{"formula": "tetragonal GaBAs₂", "sg": "P4̄m2", "case": "at 12 GPa", "xc": "GGA-PBEsol", "remark": "without LO-TO splitting", "highest phonon wavenumber at q = 0 (without LO–TO splitting) [1/cm]": 666}
{"formula": "cubic V₃Se", "sg": "Pm3̄n", "xc": "HSE03", "remark": "without LO-TO splitting", "highest phonon wavenumber at q = 0 (without LO–TO splitting) [1/cm]": 296}
{"formula": "L12-ordered Au₃Cu", "case": "-3% uniaxial strain along [111]", "xc": "PET-OMAD-S (machine-learned potential)", "remark": "without LO-TO splitting", "highest phonon wavenumber at q = 0 (without LO–TO splitting) [1/cm]": 173}
{"formula": "rhombohedral SrBi₂HfO₆", "sg": "R3", "case": "at 6 GPa", "xc": "GGA-PBEsol", "remark": "without LO-TO splitting", "highest phonon wavenumber at q = 0 (without LO–TO splitting) [1/cm]": 643}
{"formula": "tetragonal ScCuRhSi₂", "sg": "I4̄m2", "xc": "HSE", "remark": "without LO-TO splitting", "highest phonon wavenumber at q = 0 (without LO–TO splitting) [1/cm]": 488}
{"formula": "rhombohedral Zn₂Al₃", "sg": "R3̄m", "xc": "BLYP", "remark": "without LO-TO splitting", "highest phonon wavenumber at q = 0 (without LO–TO splitting) [1/cm]": 230}
{"formula": "tetragonal Hf₂NbRu₂Cu", "sg": "P4mm", "xc": "GGA-PBEsol", "remark": "without LO-TO splitting", "highest phonon wavenumber at q = 0 (without LO–TO splitting) [1/cm]": 233}
{"formula": "trigonal NbSn₃S₈", "sg": "P3̄m1", "case": "at 2 GPa", "xc": "LDA", "remark": "without LO-TO splitting", "highest phonon wavenumber at q = 0 (without LO–TO splitting) [1/cm]": 347}
{"formula": "monoclinic nickel diphosphide", "case": "-1.5% biaxial strain in the (010) plane", "xc": "GGA-PBEsol", "remark": "without LO-TO splitting", "highest phonon wavenumber at q = 0 (without LO–TO splitting) [1/cm]": 474}
{"formula": "tetragonal ordered K₀.₂₅Rb₀.₇₅SrBi", "sg": "I4mm", "xc": "HSE", "remark": "without LO-TO splitting", "highest phonon wavenumber at q = 0 (without LO–TO splitting) [1/cm]": 144}
{"formula": "rhombohedral MgB₂GeO₆", "sg": "R3̄", "case": "+4.5% biaxial strain in the (11-20) plane", "xc": "GGA-PBEsol", "remark": "without LO-TO splitting", "highest phonon wavenumber at q = 0 (without LO–TO splitting) [1/cm]": 1219}
{"formula": "orthorhombic ordered In₀.₅Ga₀.₅P₀.₇₅Sb₀.₂₅", "sg": "Cmm2", "xc": "GGA-PBEsol", "remark": "without LO-TO splitting", "highest phonon wavenumber at q = 0 (without LO–TO splitting) [1/cm]": 320}
{"formula": "monoclinic Ag₂SiS₃", "sg": "P2₁/c", "xc": "GGA-PBEsol", "remark": "without LO-TO splitting", "highest phonon wavenumber at q = 0 (without LO–TO splitting) [1/cm]": 578}
{"formula": "tetragonal PdCuAl₂", "sg": "P4/mmm", "case": "on the lattice of PdCuZn2", "xc": "r²SCAN", "remark": "without LO-TO splitting", "highest phonon wavenumber at q = 0 (without LO–TO splitting) [1/cm]": 357}
{"formula": "monoclinic Sc₂GeSe₄", "sg": "C2/m", "xc": "GGA-PBEsol", "remark": "without LO-TO splitting", "highest phonon wavenumber at q = 0 (without LO–TO splitting) [1/cm]": 275}
{"formula": "tetragonal AuCu₃Zn₄", "sg": "P4/mmm", "xc": "r²SCAN", "remark": "without LO-TO splitting", "highest phonon wavenumber at q = 0 (without LO–TO splitting) [1/cm]": 209}